DFT results

Formula; Case; Theory; Remark; Largest displacement of O from its ideal site [Å]
perovskite BaZrO3 with 1 Si for Zr in 8 formula units; stress-free, space group Cm; r²SCAN+rVV10; "not checked against measurements; its symmetry isn't settled"; 0.21